Calculated properties

DFT (r2SCAN) run on trigonal intermetallic Co3PtNi2 (P3m1, no. 156) finished: mean density of states in a window of roughly ±0.2 eV centred on EF = 0.979 states/eV per atom, spin polarization P close to the Fermi level = -70.86 %, maximum local spin moment = 2.015 Bohr magnetons, orbital moment of the most magnetic element = 0.084 Bohr magnetons
DFT-LDA run on orthorhombic NiPtSi2 (nickel platinum silicide) (Pmn21, no. 31) finished: mean density of states in a window of roughly ±0.2 eV centred on EF = 0.264 states/eV per atom
DFT-LDA run on orthorhombic intermetallic AgScInAl (Pmmm, no. 47), +1.5% uniaxial strain along [010] finished: mean density of states in a window of roughly ±0.2 eV centred on EF = 0.555 states/eV per atom, average band velocity magnitude at EF = 5.890 10⁵ m/s
OFR2 run on VRe7 (P4/mmm) finished: mean density of states in a window of roughly ±0.2 eV centred on EF = 0.875 states/eV per atom
DFT (PBEsol) run on trigonal Au2In2Sb (gold indium antimonide) (P-3m1, no. 164), +2% biaxial strain in the (0001) plane, other dimensions held (remark: doubtful) finished: mean density of states in a window of roughly ±0.2 eV centred on EF = 0.414 states/eV per atom
DFT-LDA run on orthorhombic intermetallic Mn3Ir4Ga (Pmmm, no. 47), -2.4% biaxial strain in the (001) plane (remark: doubtful) finished: mean density of states in a window of roughly ±0.2 eV centred on EF = 0.614 states/eV per atom, spin polarization P close to the Fermi level = 4.52 %, maximum local spin moment = 2.594 Bohr magnetons
DFT-LDA run on VClBr3 (Pmn21) finished: mean density of states in a window of roughly ±0.2 eV centred on EF = 0.957 states/eV per atom, spin polarization P close to the Fermi level = 100 %, maximum local spin moment = 1.041 Bohr magnetons
HSEsol run on monoclinic TaNb2MoC4 (tantalum niobium molybdenum carbide) (Cm, no. 8), +3.6% shear strain between [100] and [010] finished: mean density of states in a window of roughly ±0.2 eV centred on EF = 0.193 states/eV per atom, total energy per atom referenced to zero strain = 12.67 meV atom⁻¹, shearing stress = 10.47 GPa
WC run on orthorhombic Ti3Co2PdSi3 (titanium cobalt palladium silicide) (Amm2, no. 38) finished: mean density of states in a window of roughly ±0.2 eV centred on EF = 0.826 states/eV per atom
hybrid DFT (HSE06) run on tetragonal CaCoC (calcium cobalt carbide) (P4/nmm, no. 129) finished: mean density of states in a window of roughly ±0.2 eV centred on EF = 0.236 states/eV per atom
TM run on NbNi2Cu3Al2 (P3m1) finished: mean density of states in a window of roughly ±0.2 eV centred on EF = 0.514 states/eV per atom
DFT-LDA run on monoclinic intermetallic Co2Ni2AgAl5 (P2/m, no. 10) finished: mean density of states in a window of roughly ±0.2 eV centred on EF = 0.516 states/eV per atom
optPBE-vdW run on ThCr2Si2-type BaPd2As2, at 3 GPa finished: mean density of states in a window of roughly ±0.2 eV centred on EF = 0.447 states/eV per atom
rSCAN run on Mn3CoIn4 (P4/mmm), on the lattice of Mn3CoSn4 finished: mean density of states in a window of roughly ±0.2 eV centred on EF = 0.609 states/eV per atom, spin polarization P close to the Fermi level = -49.59 %, maximum local spin moment = 3.580 Bohr magnetons
optB88-vdW run on cubic LaPo (Fm-3m, no. 225) finished: mean density of states in a window of roughly ±0.2 eV centred on EF = 0.846 states/eV per atom, average band velocity magnitude at EF = 5.392 10⁵ m/s, Voigt–Reuss–Hill shear modulus = 18.20 GPa, VRH Young's modulus = 48.78 GPa, elastic stiffness c11 = 132.2 GPa, elastic stiffness c12 = 10.15 GPa
DFT (r2SCAN) run on orthorhombic intermetallic Nb5Mn (Cmmm, no. 65) finished: mean density of states in a window of roughly ±0.2 eV centred on EF = 0.931 states/eV per atom